Simulation summary

monoclinic C6H10F6N2Si (P2/c), pressure: 2 GPa by r²SCAN+D3(BJ) => theoretical electronic band gap 4.51 eV
orthorhombic PbS (Cmcm) by AFQMC => energy of cohesion 3.756 eV per atom [measured: PbS (NaCl type, Fm-3m): cohesive energy = 2.947 eV per atom]